Simulation summary

| compound | symmetry | case | functional | ⟨δ⟩ relative to CaSnO3 or SnO2 [mm/s] |
|---|---|---|---|---|
| rhombohedral Sn3Se4 | No. 166 | Sn-119 Moessbauer spectrometry | r2SCAN+rVV10 | 2.88 |
| ScFe6Sn6 | P6/mmm | 119Sn Mössbauer spectrum | r2SCAN | 1.76 |
| monoclinic Bi2Sn3S6 | No. 12 | Sn-119 Moessbauer spectrometry | r2SCAN+rVV10 | 3.66 |
| tetragonal Ba3Ir4Sn16 | No. 139 | Sn-119 Moessbauer spectrometry | r2SCAN | 2.18 |
| K3CuSn4 | Pmmn | 119Sn Mössbauer spectrum | r2SCAN | 2.29 |
| monoclinic Tl4Sn5Sb8Se24 | No. 12 | Sn-119 Moessbauer spectrometry | r2SCAN+rVV10 | 1.50 |
| Sc3Fe2Sn4 | C2/m | 119Sn Mössbauer spectrum | r2SCAN | 1.87 |
| monoclinic TlSn5Br12 | No. 12 | Sn-119 Moessbauer spectrometry | r2SCAN+rVV10 | 4.01 |
| Ba2Zn2Sn3 | Cmcm | 119Sn Mössbauer spectrum | r2SCAN | 2.04 |
| orthorhombic NiSn2 | No. 64 | Sn-119 Moessbauer spectrometry | r2SCAN | 2.10 |
| monoclinic BaSn3S6 | No. 11 | Sn-119 Moessbauer spectrometry | r2SCAN+rVV10 | 1.99 |
| orthorhombic Y2Sn5 | No. 59 | Sn-119 Moessbauer spectrometry | r2SCAN | 2.18 |